{"compound": "nitrogen incorporated in place of oxygen in an amorphous Ga-Zn-O network (Ga-to-Zn ratio of 1 to 2)", "method": "HISS", "remark": "a learned potential made the glass; not checked against measurements, and a related check on crystals missed", "σ of ε(+1/-1) over sites [eV]": 0.27, "standard deviation of ε(+1/-1) − E_VBM across sites [eV]": 0.30}
{"compound": "O vacancy holding one H in amorphous Sn-Zn oxide (Sn:Zn = 1:1)", "method": "DFT (r2SCAN)", "remark": "a learned potential made the glass; not checked against measurements; the RPA puts such levels lower in energy; some of its traps are shallow in r2SCAN, and may ionise in a larger cell", "σ of ε(+1/-1) over sites [eV]": 0.35, "site-to-site standard deviation of the +1/-1 thermodynamic transition level, allowing any energy-lowering hop in each charge state [eV]": 0.25}